{"formula": "CaLaNi6Pt2B2", "sg": "P6/mmm, No. 191", "xc": "r2SCAN meta-GGA", "⟨V_Bader⟩(Ca) [Å^3]": 12.6, "⟨V_Bader⟩(La) [Å^3]": 18.8, "⟨V_Bader⟩(Ni) [Å^3]": 12.2, "⟨V_Bader⟩(Pt) [Å^3]": 20.6, "⟨V_Bader⟩(B) [Å^3]": 7.8}